Calculated properties

| compound | symmetry | system | method | remark | result |
|---|---|---|---|---|---|
| SnGe3Se4 | - | sheet | DFT (PBEsol) | doubtful | electron affinity 3.56 eV |
| NbWMo2S8 | P1 | neutral S vacancy (V_S) (site 6 of 8), 24-atom supercell | PBE+rVV10L | - | density of states within about 0.4 eV of the Fermi level 0.247 states/eV per atom |